Calculated properties

1. ZrAl3-type InPd3 in I4/mmm, +2% strain applied along the [001] axis: r2SCAN mean ε_trans -0.849 %
2. BaSrSbF in P4/nmm: PBEsol hole effective mass (harmonic mean over directions) 0.689 m_0, G_VRH 12.40 GPa, polycrystalline Young's modulus (Hill) 32.75 GPa, elastic stiffness coefficient c11 47.53 GPa, elastic stiffness coefficient c12 19.04 GPa
3. TaTiGe in Fmmm: vdW-DF-C09 density of states within about 0.2 eV of the Fermi energy 0.628 states/eV per atom
4. AuLaS2 in R-3m: PBEsol elastic stiffness coefficient c44 -1.18 GPa
5. Sn3Pb3SeS5 in Cm: rVV10 formation energy -0.57 eV atom⁻¹
6. Hf3TiSe8 in C2/m: PBEsol average volume per atom 23.4 Å³ per atom
7. AgTi3 in Pm-3n, biaxially strained by -2% in the (001) plane: r2SCAN density of states within about 0.2 eV of the Fermi energy 1.091 states/eV per atom, strain energy per atom 11.00 meV per atom, average in-plane normal stress (+ tensile, − compressive) -5.455 GPa
8. CaGeO3 perovskite in Pnma, -0.5% uniaxial strain along [001]: PBEsol theoretical smallest valence-to-conduction band gap at the same k-point 2.500 eV
9. Cu8Ag in I4/mmm, under biaxial strain of +2.4% in the (001) plane, other dimensions fixed: PBEsol (remark: without LO-TO splitting) ω_max(Γ) 233 cm^-1
10. LiK2F3 in C2/c: PBEsol formation energy -2.69 eV atom⁻¹
11. Cu2SrO2 in I4_1/amd, biaxially strained by +1.5% in the (001) plane: r2SCAN strain energy per atom 1.589 meV per atom, average in-plane normal stress (+ tensile, − compressive) 1.350 GPa
12. AlInP2 in I-42d, biaxially strained by -3% in the (001) plane: HSE06 a-axis lattice constant 5.515 Å, lattice parameter c 11.66 Å, crystallographic density D_x 3.815 g/cm3, mean nearest-neighbor separation 2.395 Å, shortest center-to-vertex distance in the In coordination polyhedron 2.523 Å, maximum first-shell In–neighbour separation r_max 2.523 Å
13. AgSr in Pm-3m, constrained to the SrMg lattice: PBEsol density of states within about 0.2 eV of the Fermi energy 0.902 states/eV per atom, average v_F 5.491 10⁵ m/s, ħω_p (directional average) 5.288 eV, bulk resistivity × MFP, directional mean 12.04 10⁻¹⁶ Ω m²
14. CuNb7 in P4/mmm, constrained to the Nb7Au lattice: r2SCAN (remark: without LO-TO splitting) ω_max(Γ) 235 cm^-1
15. SnAu4Sb in P4mm: MACE-MPA-0 (machine-learned potential) elastic stiffness coefficient c11 79.51 GPa, elastic stiffness coefficient c12 79.80 GPa, elastic stiffness coefficient c13 80.45 GPa, elastic stiffness coefficient c33 102.5 GPa, elastic stiffness coefficient c44 14.80 GPa
16. Mg4RbAs3 in P4/mmm, constrained to the RbMg4Sb3 lattice: r2SCAN theoretical smallest valence-to-conduction band gap at the same k-point 1.479 eV
17. In2BiSbS4 in P2/m: PBEsol G_VRH 24.57 GPa, polycrystalline Young's modulus (Hill) 62.77 GPa, Hill-averaged Poisson ratio 0.278, longitudinal wave velocity of the polycrystalline aggregate 3.674 km s⁻¹, transverse elastic wave velocity in the polycrystal 2.038 km s⁻¹, Debye temperature from elastic constants 233.8 K
18. Al4CdP4Te in R3m, +2% strain along the [11-20] axis, no transverse cell relaxation: HSE06 theoretical E_gap 0.87 eV
19. TaNS in C2/m: TASK theoretical E_gap 1.74 eV
20. TiLiNO in Pmmn: HSE06 a-axis lattice constant 2.953 Å, b-axis length 4.042 Å, lattice parameter c 6.040 Å, crystallographic density D_x 3.907 g/cm3, mean nearest-neighbor separation 2.007 Å
21. Bi2ZnCaBa in Cmc2_1, biaxially strained by +0.5% in the (001) plane: PBEsol average volume per atom 32.2 Å³ per atom
22. BiSc3Te6 in R3m: LDA hole effective mass (harmonic mean over directions) 0.586 m_0
23. TiHfAsP in P-6m2: PBEsol formation energy -1.23 eV atom⁻¹
24. Zn6CdS7 in R3m: Stillinger-Weber (force field) lowest ω_opt(Γ) (< 0 if imaginary) 33.60 cm^-1
25. Ga2ScLa in Fm-3m: r2SCAN average volume per atom 22.8 Å³ per atom
26. GaCuCaSr in Amm2: AM05 density of states within about 0.2 eV of the Fermi energy 0.811 states/eV per atom, average v_F 3.940 10⁵ m/s
27. CuAlSn2O6 in R3: MACE-MPA-0 (machine-learned potential) lowest ω_opt(Γ) (< 0 if imaginary) 63.60 cm^-1
28. NiTiSi4 in R-3m: r2SCAN ab-plane electron-phonon resistivity at 300 K 37.18 micro-ohm cm, phonon-limited resistivity along the c axis at 300 K 21.26 micro-ohm cm, e-ph coupling constant 0.298, mean free path of electrons at 300 K 8.152 nm
29. BiYRa2O6 in C2/m: DSH theoretical E_gap 4.94 eV
30. NiRuSc2 in P4/mmm, at 20 GPa: PBEsol+DMFT theoretical E_gap 0.00 eV
31. Zn3Hg2S2Te3 in R3m: PBEsol elastic stiffness coefficient c44 17.31 GPa, Hill-averaged Poisson ratio 0.337, longitudinal wave velocity of the polycrystalline aggregate 3.467 km s⁻¹, transverse elastic wave velocity in the polycrystal 1.720 km s⁻¹, Debye temperature from elastic constants 192.2 K
32. AgLa3N3 in P4/mmm: r2SCAN formation energy -1.21 eV atom⁻¹